First-principles data

α-cristobalite SiO2 (100) in P4_32_12, 10.2 Å slab | LAK (remark: doubtful: it includes the strain energy of another functional's geometry) | surface energy per unit area 2.17 J/m^2 [measured: SiO2 (amorphous): mean surface energy = 0.259 J/m² (296 K, heat of solution)]
chalcopyrite MgSiN2, point defect N_{i}^{×}, 32-atom cell, chemical potentials of the pure elements | MACE-MPA-0 (machine-learned potential) | defect formation enthalpy ΔHf 3.64 eV
In3Al2P3As2 in R3m, (11-20) surface, 4.1 Å film | r2SCAN+D4 (remark: doubtful: it includes the strain energy of another functional's geometry) | surface energy per unit area 0.65 J/m^2
NaLiTaNbO6 in R3 | RPBE | electron effective mass m* 1.22 m0
trigonal HfSeTe in P-3m1, two-dimensional (2D) nanosheet, 2-layer slab | DFT (PBE) | work function 4.73 eV
orthorhombic SiS2 in Ibam, point defect V_{S}^{×}, 36-atom simulation cell, S-rich chemical potentials | r2SCAN+D3(BJ) | defect formation enthalpy ΔHf 2.76 eV
Cs2Te in Pnma, (001) surface, 11.4 Å film | PET-OMAD-S (machine-learned potential) | surface energy per unit area 0.16 J/m^2
trigonal Ga2NP in P3m1 | DFT (PBE) | ΔHf -0.18 eV/atom
orthorhombic Ti2HfCN2 in Immm | PET-MAD-S 1.6 (machine-learned potential) (remark: without LO-TO splitting) | ω_max(Γ) 679 cm^-1
bcc Fe (001), 18.5 Å slab | DFT (PBE) | D(E) averaged from about 0.2 eV below to about 0.2 eV above EF 1.065 states/eV per atom | spin polarization near the Fermi level 6.57 % | highest spin magnetic moment among all atomic sites 2.942 Bohr magnetons
trigonal Al2CS in P3m1, point defect Ga_{Al} (4-fold site), 1 out of 18 | DFT-LDA (remark: doubtful: it includes the strain energy of another functional's geometry) | substitution energy E_sub 0.91 eV
α-Sr2VO4 in I4/mmm, (001) surface, 6.3 Å film | AM05 (remark: doubtful: it includes the strain energy of another functional's geometry) | surface energy per unit area 0.68 J/m^2
rhombohedral Sn4GeS3Te2 (010) in R3m, 6.2 Å slab | DFT-LDA | calculated band gap 0.48 eV
Ca2Pd2Ge in Fdd2, (100) surface, 9.9 Å film | DFT (PBEsol) | work function 3.49 eV
rhombohedral ordered AlP0.5Sb0.5 in R3m | r2SCAN meta-GGA | calculated largest eigenvalue gap in the neighborhood of the Fermi level 0.782 eV | calculated E_gap (HOMO-LUMO) 0.782 eV
BiSbSTe2, point defect Sn_{Bi} in a sheet, 1 out of 4 | HSE06 hybrid DFT (remark: doubtful) | work function 5.02 eV